At the AM05 level, Bi_{Si} in NiSi (nickel monosilicide) [Pmmn] (1 in 16) (remark: doubtful: it includes the strain energy of another functional's geometry) shows a substitution energy E_sub of 3.80 eV.